{"formula": "arsenic selenide", "sg": "R-3m", "case": "+3.6% biaxial strain in the (0001) plane, other dimensions held", "xc": "HSE06+D3", "calculated band gap E_g [eV]": 0.6, "observed": "unstrained As2Se3 (amorphous): optical gap 1.76 eV (298 K, Tauc gap)"}
{"formula": "ordered Sc3Ta0.5Nb0.5O", "sg": "Fm-3m", "xc": "r2SCAN+rVV10", "atomic volume [Å³ per atom]": 17}
{"formula": "Co4Ni", "sg": "Immm", "xc": "vdW-DF-cx", "net magnetic moment μ [Bohr magnetons per atom]": 1.4}
{"formula": "Ag2SCl6", "sg": "C2/m", "xc": "PBEsol", "ΔE_f [eV/atom]": -0.3}